DFT results

* InGaZnO4 (amorphous), Zn atom (bonded to 5 O; 3.69 Å from the defect) at an O vacancy holding two H (charge +2; as one H on metal and a hydroxyl; the missing O was bonded to 3 In and 1 Zn; nearest metals In at 2.0 Å, In at 2.3 Å, In at 2.4 Å, Zn at 2.4 Å and Zn at 3.0 Å): LAK on r2SCAN geometries (remark: such values missed their lab check; a learned potential made the glass) ⁶⁷Zn quadrupolar coupling constant C_Q 31.5 MHz